Calculated properties

| compound | space group | system | method | remark | result |
|---|---|---|---|---|---|
| rutile TiO2 with 2 Al for Ti and 1 O vacancy in 12 formula units | - | lowest arrangement found, stress-free, space group Pm, the ideal rutile cell's axes a ≤ b | DFT (LDA) | the same calculation in r2SCAN+rVV10 missed its lab check; the cell is polar, so this may be a frozen ferroelectric's response; undoped rutile TiO2 comes out much too soft | soft-mode frequency along a 93 cm-1; soft-mode frequency along b 93 cm-1; soft-mode frequency along c 51 cm-1; soft-mode share of the ionic permittivity along a 0.26; soft-mode share of the ionic permittivity along b 0.26; soft-mode share of the ionic permittivity along c 0.48 |
| B2H6 adsorbed on a free monolayer of MoS2, with one top S in 16 missing | - | coverage 0.72 per nm², intact | HSE06-D3//r2SCAN+rVV10 | not checked against measurements | adsorption energy (negative if bound) -0.39 eV |
| nitrogen substituting for oxygen in amorphous InGaZnO4 generated with a cooling rate of 270 K/ps | - | on the oxygen site formerly bound to gallium at 1.90 Å, zinc at 1.98 and 2.05 Å and indium at 2.19 Å | DFT-HSE06 | a learned potential made the glass; not checked against measurements, and a related check on crystals missed; one site in one model | transition level above valence band (+1/-1) 1.81 eV |
| monoclinic hafnium dioxide | P21/c, No. 14 | Au replacing Hf (Au_Hf), M_tot = 1 μ_B at q = +2, M_tot = 0 μ_B at q = +1 | DD-r2SCAN | the host also self-traps holes; from an extrapolated curve; such barriers missed their lab check, and real ones can be far lower | classical capture barrier from the configuration-coordinate curves (hole capture at charge +1) 0.04 eV; Marcus capture barrier (hole capture at charge +1) 0.04 eV |
| gas-phase dissociative attachment (e + SiH2(SH) → SH + SiH2⁻) | - | - | B2GP-PLYP-D3(BJ)//ωB97X-D3(BJ) | not checked against measurements | thermochemical threshold energy at 0 K 1.85 eV |
| gaseous ZrCl4(CO)⁻ | - | doublet, anion of: carbonyltetrachlorozirconium | ωB97X-D3(BJ) | - | shortest Zr-Cl distance (center to ligand) 2.403 Å; longest Zr-Cl distance (center to ligand) 2.436 Å; Zr-C distance 2.254 Å; smallest C-Zr-Cl angle 79 degrees; largest C-Zr-Cl angle 157 degrees; smallest Cl-Zr-Cl angle 94 degrees |
| Al-terminated θ-CuAl2(001) surface with one Al atom at 4.7 Å depth replaced by Cl | - | - | BEEF-vdW on rescaled rev-vdW-DF2 geometries | the same calculation in rev-vdW-DF2 missed its lab check on pure metals | substitution energy (Cl taken from gaseous HCl minus ½ H2, Al returned to solid Al) 1.86 eV |
| ruthenium boride (Ru2B3) | P63/mmc, No. 194 | single-crystalline, (10-10) top surface, in-plane current with I ⟂ [-12-10], specularity parameter p = 0 at all surfaces | r2SCAN + a Boltzmann size-effect model | not checked against measurements; its bulk resistivity comes from a calculation that missed its lab check | thin-film resistivity at 295 K (5 nm thick) 14.1 μΩ cm; thin-film resistivity at 295 K (10 nm thick) 11.6 μΩ cm; thin-film resistivity at 295 K (20 nm thick) 9.99 μΩ cm |